First-principles data

formula	space group	system	theory	mean density of states in a window of roughly ±0.4 eV centred on EF [states/eV per atom]
MoIrO₆	P4/mnc	substitutional osmium on the iridium site, 1 of 4 replaced	HISS	0.071